Calculated properties

crystal	case	functional	remark	result
perovskite phase of PbTiO3	(001) film at -3% biaxial strain, space group P4mm, pseudocubic axes a ≤ b, single domain at 0 K and fixed strain	DFT-PBEsol	the same calculation in r2SCAN+rVV10 missed its lab check; functionals give different forms of the perovskite cell; the cell is polar, so this may be a frozen ferroelectric's response	permittivity between fields of ±1 MV/cm (normal to the film) 23.4; polarization induced by 1 MV/cm (normal to the film, in the stiffer sense) 1.96 μC/cm²; energy density stored at 1 MV/cm (normal to the film, in the stiffer sense) 0.96 J/cm³
rutile cell of 8 TiO2 formula units with substitution of 1 Sb for Ti and 1 N for O	lowest arrangement found, stress-free, space group Imm2, the ideal rutile cell's axes a ≤ b, single domain at 0 K and fixed strain	DFT-PBEsol	the same calculation in r2SCAN+rVV10 missed its lab check; functionals disagree on how polar it is; the cell is polar, so this may be a frozen ferroelectric's response; undoped rutile TiO2 comes out much too soft	permittivity between fields of ±1 MV/cm (along c) 195; polarization induced by 1 MV/cm (along c) 17.16 μC/cm²; energy density stored at 1 MV/cm (along c) 7.66 J/cm³
In-doped rutile TiO2 with 1 In replacing Ti and 1 interstitial H per 8 formula units	lowest arrangement found, stress-free, space group P1, the ideal rutile cell's axes a ≤ b, single domain at 0 K and fixed strain	r2SCAN+rVV10 with PBEsol's Born charges and ε∞	this method missed its lab check; undoped rutile TiO2 comes out much too soft	permittivity between fields of ±1 MV/cm (along a) 86.0; polarization induced by 1 MV/cm (along a, in the stiffer sense) 7.10 μC/cm²; energy density stored at 1 MV/cm (along a, in the stiffer sense) 3.43 J/cm³; polarization induced by 1 MV/cm (along a, in the softer sense) 7.96 μC/cm²; energy density stored at 1 MV/cm (along a, in the softer sense) 3.98 J/cm³
rutile TiO2 with 3 Te for Ti in 8 formula units	one quasi-random cell, stress-free, space group C2, the ideal rutile cell's axes a ≤ b, single domain at 0 K and fixed strain	DFT-PBEsol	the same calculation in r2SCAN+rVV10 missed its lab check; the cell is polar, so this may be a frozen ferroelectric's response; undoped rutile TiO2 comes out much too soft	permittivity between fields of ±1 MV/cm (along c) 91.3; polarization induced by 1 MV/cm (along c) 7.99 μC/cm²; energy density stored at 1 MV/cm (along c) 3.95 J/cm³
Ba-doped SrTiO3 perovskite (1 Ba replacing Sr per 4 f.u.)	(001) film at +3% biaxial strain, space group Pmm2, pseudocubic axes a ≤ b, single domain at 0 K and fixed strain	r2SCAN+rVV10 with PBEsol's Born charges and ε∞	this method missed its lab check; for one orientation of the dopants; the cell is polar, so this may be a frozen ferroelectric's response; its symmetry isn't settled; omits the quantum motion that keeps real SrTiO3 non-polar	permittivity between fields of ±1 MV/cm (normal to the film) 64.2; polarization induced by 1 MV/cm (normal to the film) 5.60 μC/cm²; energy density stored at 1 MV/cm (normal to the film) 2.76 J/cm³
anatase cell of 12 TiO2 units with Ga occupying 3 of the Ti sites and 1 of the interstitial sites	lowest arrangement found, stress-free, space group P1, the ideal anatase cell's axes a ≤ b, single domain at 0 K and fixed strain	DFT (LDA)	the same calculation in r2SCAN+rVV10 missed its lab check	permittivity between fields of ±1 MV/cm (along a) 40.7; polarization induced by 1 MV/cm (along a, in the stiffer sense) 3.49 μC/cm²; energy density stored at 1 MV/cm (along a, in the stiffer sense) 1.72 J/cm³; polarization induced by 1 MV/cm (along a, in the softer sense) 3.55 μC/cm²; energy density stored at 1 MV/cm (along a, in the softer sense) 1.75 J/cm³
SrTiO3 (perovskite, 8 f.u.) with 1 La-for-Sr and 1 Na-for-Sr substitutions	lowest arrangement found, stress-free, space group C2, pseudocubic axes a ≤ b ≤ c, single domain at 0 K and fixed strain	r2SCAN+rVV10 with PBEsol's Born charges and ε∞	this method missed its lab check; functionals disagree on whether it's polar; the cell is polar, so this may be a frozen ferroelectric's response; omits the quantum motion that keeps real SrTiO3 non-polar	permittivity between fields of ±1 MV/cm (along c) 218; polarization induced by 1 MV/cm (along c) 19.18 μC/cm²; energy density stored at 1 MV/cm (along c) 6.33 J/cm³
rutile TiO2 with 1 Al for Ti and 1 interstitial H in 8 formula units	lowest arrangement found, (001) film at -2% biaxial strain, space group P1, the ideal rutile cell's axes a ≤ b, single domain at 0 K and fixed strain	DFT (LDA)	the same calculation in r2SCAN+rVV10 missed its lab check; undoped rutile TiO2 comes out much too soft	permittivity between fields of ±1 MV/cm (normal to the film) 98.6; polarization induced by 1 MV/cm (normal to the film, in the stiffer sense) 8.57 μC/cm²; energy density stored at 1 MV/cm (normal to the film, in the stiffer sense) 4.21 J/cm³
rock-salt MgO with 1 Be for Mg in 16 formula units	(001) film at -1% biaxial strain, space group Cm, pseudocubic axes a ≤ b, single domain at 0 K and fixed strain	DFT-PBEsol	not checked against measurements; r2SCAN+rVV10 misses the rise in permittivity seen in real (Be,Mg)O films	permittivity between fields of ±1 MV/cm (normal to the film) 11.5; polarization induced by 1 MV/cm (normal to the film, in the stiffer sense) 0.93 μC/cm²; energy density stored at 1 MV/cm (normal to the film, in the stiffer sense) 0.46 J/cm³
superlattice of alternating rutile TiO2 and SnO2 layers in the (100) orientation	5 and 1 cation planes in turn, stress-free, space group P2, the ideal rutile cell's axes, single domain at 0 K and fixed strain	DFT-PBEsol	the same calculation in r2SCAN+rVV10 missed its lab check; the rutile cell can't hold a distortion that may lower it; functionals disagree on whether it's polar; the cell is polar, so this may be a frozen ferroelectric's response; undoped rutile TiO2 comes out much too soft	permittivity between fields of ±1 MV/cm (normal to the layers) 57.7; polarization induced by 1 MV/cm (normal to the layers) 5.02 μC/cm²; energy density stored at 1 MV/cm (normal to the layers) 2.51 J/cm³
anatase-phase TiO2 with 2 La substituted for Ti and 2 H inserted interstitially in a cell of 8 formula units	lowest arrangement found, stress-free, space group P-1, the ideal anatase cell's axes a ≤ b, single domain at 0 K and fixed strain	DFT-PBEsol	the same calculation in r2SCAN+rVV10 missed its lab check; the anatase cell is partly reconstructed	permittivity between fields of ±1 MV/cm (along b) 26.8; polarization induced by 1 MV/cm (along b) 2.28 μC/cm²; energy density stored at 1 MV/cm (along b) 1.14 J/cm³
perovskite phase of BaZrO3	(001) film at -2% biaxial strain, space group I4/mcm, pseudocubic axes a ≤ b, single domain at 0 K and fixed strain	DFT (LDA)	not checked against measurements	permittivity between fields of ±1 MV/cm (normal to the film) 54.2; polarization induced by 1 MV/cm (normal to the film) 4.71 μC/cm²; energy density stored at 1 MV/cm (normal to the film) 2.40 J/cm³
superlattice of alternating rutile TiO2 and SiO2 layers in the (110) orientation	2 and 1 cation planes in turn, stress-free, space group Cmcm, the ideal rutile cell's axes a ≤ b, single domain at 0 K and fixed strain	r2SCAN+rVV10 with PBEsol's Born charges and ε∞	this method missed its lab check; functionals give different space groups; one mode may be slightly unstable; undoped rutile TiO2 comes out much too soft	permittivity between fields of ±1 MV/cm (normal to the layers) 34.0; polarization induced by 1 MV/cm (normal to the layers) 2.92 μC/cm²; energy density stored at 1 MV/cm (normal to the layers) 1.46 J/cm³
a (100) superlattice of rutile TiO2 and SnO2	3 and 3 cation planes in turn, stress-free, space group P2, the ideal rutile cell's axes, single domain at 0 K and fixed strain	DFT (LDA)	the same calculation in r2SCAN+rVV10 missed its lab check; the cell is polar, so this may be a frozen ferroelectric's response; undoped rutile TiO2 comes out much too soft	permittivity between fields of ±1 MV/cm (normal to the layers) 21.3; polarization induced by 1 MV/cm (normal to the layers) 1.80 μC/cm²; energy density stored at 1 MV/cm (normal to the layers) 0.90 J/cm³
perovskite phase of CaZrO3	(111) film at +2% biaxial strain, space group P21/c, pseudocubic axes a ≤ b ≤ c, single domain at 0 K and fixed strain	DFT (LDA)	not checked against measurements	permittivity between fields of ±1 MV/cm (normal to the film) 42.0; polarization induced by 1 MV/cm (normal to the film) 3.63 μC/cm²; energy density stored at 1 MV/cm (normal to the film) 1.81 J/cm³
Hf-doped SrTiO3 perovskite (1 Hf replacing Ti per 4 f.u.)	(001) film clamped to the lattice of LaNiO3, space group P4, pseudocubic axes a ≤ b, single domain at 0 K and fixed strain	r2SCAN+rVV10 with PBEsol's Born charges and ε∞	this method missed its lab check; for one orientation of the dopants; the cell is polar, so this may be a frozen ferroelectric's response; omits the quantum motion that keeps real SrTiO3 non-polar	permittivity between fields of ±1 MV/cm (normal to the film) 39.9; polarization induced by 1 MV/cm (normal to the film, in the stiffer sense) 3.29 μC/cm²; energy density stored at 1 MV/cm (normal to the film, in the stiffer sense) 1.60 J/cm³